Calculated properties

monoclinic hafnium dioxide (P2_1/c, No. 14), nearest-neighbor Vac_{O}–Al_{Hf} pair, charge +1, on the O site with 3 Hf at 2.04 to 2.14 Å, atom: Hf with 6 O at 2.02 to 2.20 Å, 2.3 Å from the defect | HSE06 ΔSCF on r2SCAN geometries (remark: such values missed their lab check, which had only other elements; the frozen core may make Hf's shifts 10 to 20% too large) | EB(Hf 4f) − EB(Hf 4f, perfect crystal) 0.48 eV